Calculated properties

## indium gallium zinc oxide (ZnInGaO4) (No. 160), magnesium substitutional on indium (Mg_In), modeled as ordered, charge state q = -1
DFT-r2SCAN results
displacement of Mg from the lattice site: 0.01 Å